KLiTe2 (Pnma) was studied in the study of doping limits (r²SCAN+rVV10, against HSE06's band edges), where its p-type pinning level E_pin − E_VBM equals -0.31 eV.